Computed values

| Formula | Symmetry | Theory | Result |
|---|---|---|---|
| Pb2Hg2STe3 | C2/m | MACE-MPA-0 (machine-learned potential) | enthalpy of formation -0.2 eV/atom |
| ZnNi₆Mn | P4/mmm, tetragonal | SevenNet-l3i5 (machine-learned potential) | lowest optical phonon frequency at Γ (imaginary shown as negative) 127.4 cm-1 |